MACE-MPA-0+D3(BJ) (machine-learned potential) predicts that the gold copper indium oxide AuCuIn2O4 (No. 12) (-2.4% [100] uniaxial strain, lateral dimensions fixed) has an energy relative to the unstrained cell of 6.962 meV/atom and a uniaxial stress, positive in tension of -6.490 GPa.
PET-OMAD-S (machine-learned potential) predicts that Zr2TiMoN4 (I-4m2) (-2% biaxial strain in the (001) plane) has an energy relative to the unstrained cell of 18.97 meV/atom and a mean in-plane stress, positive in tension of -14.79 GPa.
PET-MAD-S 1.6 (machine-learned potential) gives the tungsten molybdenum nitride WMo2N3 (No. 12) (+3% (001) biaxial strain, out-of-plane dimension fixed) an energy relative to the unstrained cell of 36.74 meV/atom and a mean in-plane stress, positive in tension of 18.67 GPa.
MACE-MPA-0 (machine-learned potential) gives the niobium copper silicide Nb5Cu4Si4 (No. 87) (biaxially strained by +1% in the (001) plane) an energy relative to the unstrained cell of 2.542 meV/atom and a mean in-plane stress, positive in tension of 2.768 GPa.
PET-OMat-S (machine-learned potential) gives the ruthenium silicide Ru5Si3 (No. 55) (-1.2% uniaxial strain parallel to [001]) an energy relative to the unstrained cell of 1.631 meV/atom and a uniaxial stress, positive in tension of -3.282 GPa.
PET-MAD-S 1.6 (machine-learned potential) gives La2OSe2 (No. 14) (biaxially strained by -1.6% in the (001) plane) an energy relative to the unstrained cell of 4.483 meV/atom and a mean in-plane stress, positive in tension of -1.855 GPa.
PET-MAD-S 1.6+D3(BJ) (machine-learned potential) predicts that Bi4AsTe4Cl (No. 12) (biaxially strained by -2% in the (100) plane) has an energy relative to the unstrained cell of 5.012 meV/atom and a mean in-plane stress, positive in tension of -1.246 GPa.
DFT (LDA) gives the barium strontium oxide BaSrO2 (No. 166) (+1.5% shear deformation between [0001] and [11-20]) an energy relative to the unstrained cell of 0.752 meV/atom and a shear stress of 0.875 GPa.